{"formula": "Al2Au3Ti", "sg": "P6_3/mmc", "xc": "r2SCAN", "magnetization M [μ_B/atom]": 0.00}
{"formula": "MnY3K3S8", "sg": "R-3m", "xc": "r2SCAN+rVV10", "volume per atom [A^3/atom]": 25.9}